When a slab model of the (001) surface of AuAgIn (about 9 Å thick, with Ni for the outermost Au) is calculated with mBEEF (remark: doubtful), the density of states within about 0.2 eV of the Fermi level is 0.513 states/eV per atom.